With rev-vdW-DF2, we obtain for MoO(CH2CHCHCH2) on Mo(110) (remark: this method missed its lab check; close to its periodic image, so may depend on the cell's size) a formation energy (reference phases: Mo(s), CH4(g), H2O(g), H2(g)) of 1.12 eV.
With transition-state theory on r2SCAN-D4//PBE0-D3(BJ), we obtain for the gas-phase reaction SiH2(NEt2)2 + HF → SiHF(NEt2)2 + H2 (remark: not checked against measurements; the barrier from the reactants' complex may be much higher) a log10 k_eff (s⁻¹) per molecule at 100 Pa co-reactant pressure and 200 °C of -7.3, a log10 k_eff (s⁻¹) per molecule at 100 Pa co-reactant pressure and 300 °C of -5.7 and a log10 k_eff (s⁻¹) per molecule at 100 Pa co-reactant pressure and 400 °C of -4.6.
With hybrid DFT (HSE06), we obtain for Na interstitial migration in zircon (ZrSiO4) (path: the lowest for long-range travel along one line, charge +1) (remark: not checked against measurements) a ΔP_min, lowest principal value of the transition-state elastic dipole tensor less the orientational average of the ground-state one (P > 0 for expansion) of -1.4 eV, an intermediate principal value of the saddle-point elastic dipole tensor relative to the orientation-averaged ground state (positive = expansive) of 1.1 eV and a largest principal value of the saddle-point elastic dipole tensor relative to the orientationally averaged ground-state dipole tensor (positive for lattice expansion) of 2.1 eV.
With hybrid DFT (HSE06), we obtain for Cu on Hf's site in HfZrO4 in Pc (an ordered alloy, in its lowest form at each charge) (remark: the supercell may bias an open shell's anisotropy; not checked against measurements) a thermodynamic transition level ε(-2/-3) relative to the valence band maximum at a hydrostatic volumetric strain of -1.5% of 4.122 eV, a thermodynamic transition level ε(-2/-3) relative to the valence band maximum at a hydrostatic volumetric strain of +1.5% of 3.844 eV, a (-2/-3) charge transition level above the VBM at -2% biaxial strain in the (001) plane of 4.200 eV, a (-2/-3) charge transition level above the VBM at +2% biaxial strain in the (001) plane of 3.758 eV, a defect level E(-2/-3) − Ev, uniaxially stressed along [100] to -1% strain of 3.992 eV and a defect level E(-2/-3) − Ev, uniaxially stressed along [100] to +1% strain of 3.966 eV.
Calculations on Mg on Ga's site next to Sc on Ga's site in wurtzite GaN in P63mc (charge -1, Cs symmetry, atom: the defect's Mg, with 4 N as neighbours) with DFT (r2SCAN) yield an on-site IFC along the stiffest principal axis (rest of the lattice fixed) of 14.2 eV/Å², a middle eigenvalue of the on-site force-constant matrix with all other atoms held fixed of 14.1 eV/Å² and a self-force constant along the softest principal axis with the rest of the lattice frozen of 13.4 eV/Å².
With rev-vdW-DF2, we obtain for pseudomorphic Ir on monolayer WSe2 (remark: the same calculation in r2SCAN+rVV10 missed its lab check on wetting) an energy cost per film atom of growing monolayer 1 from strain-free bulk metal (negative when wetting is favoured) of 3.72 eV, a ΔE per atom for adding monolayer 2 from unstrained bulk metal of 0.62 eV, a ΔE per atom for adding monolayer 3 from unstrained bulk metal of 0.75 eV, a change in surface energy on adding the first monolayer, relative to the bulk metal of 6.30 J/m2 and an Eb per atom at 1 ML vs. free atoms (positive = bound) of 3.99 eV.
Calculations on the etch step (*O)SiF3 + CH3F(g) → *OCH3 + SiF4(g) (CH3F breaking the last Si-O back bond; once the site has reacted with 2 HF) on α-cristobalite SiO2(101) with an F coverage of 4.9 nm⁻² (periodic surface cell, 1.63 nm² in area) with RPBE//r2SCAN+rVV10 (remark: r2SCAN+rVV10 missed its lab check on barriers) yield an activation energy from the adsorbed state of 3.21 eV, a TS energy relative to separated reactants of 3.31 eV, an energy barrier of the back reaction from the adsorbed products of 3.57 eV and an effective barrier including desorption, defined as the largest rise from any state to a later state of 3.31 eV.
Calculations on the gas-phase dissociative electron attachment e⁻ + TiCpBr → TiBr + Cp⁻ with PBE0-D3(BJ)//ωB97X-D3(BJ) (remark: not checked against measurements) yield a thermochemical reaction threshold ΔE(0 K) of 2.82 eV.